Simulation summary

Crystal; Symmetry; Theory; Volume [Å³ per atom]
monoclinic CuMn2Se6Tl2; C2/m; r²SCAN; 24.2